{"formula": "Zn₃GaAlSe₆", "sg": "#146", "xc": "r2SCAN meta-GGA", "stiffness matrix element C11 [GPa]": 78.0, "stiffness matrix element C12 [GPa]": 30.4, "stiffness matrix element C13 [GPa]": 23.2, "stiffness matrix element C33 [GPa]": 108, "stiffness matrix element C44 [GPa]": 23.5, "stiffness matrix element C14 [GPa]": 0.0}
{"formula": "MnSc2O4", "sg": "Fd-3m", "xc": "r²SCAN+U", "stiffness matrix element C11 [GPa]": 224, "stiffness matrix element C12 [GPa]": 124, "stiffness matrix element C44 [GPa]": 84.1}
{"formula": "Ca₄MnF₁₀", "sg": "#166", "xc": "r²SCAN+U", "stiffness matrix element C11 [GPa]": 144, "stiffness matrix element C12 [GPa]": 63.5, "stiffness matrix element C13 [GPa]": 71.8, "stiffness matrix element C33 [GPa]": 140, "stiffness matrix element C44 [GPa]": 53.7, "stiffness matrix element C14 [GPa]": 15.4}
{"formula": "Tl₂CN₂", "sg": "#2", "xc": "r²SCAN+rVV10", "stiffness matrix element C44 [GPa]": 6.3, "stiffness matrix element C55 [GPa]": 12.0, "stiffness matrix element C66 [GPa]": 17.9, "stiffness matrix element C14 [GPa]": 2.5, "stiffness matrix element C15 [GPa]": -3.3, "stiffness matrix element C16 [GPa]": -0.3}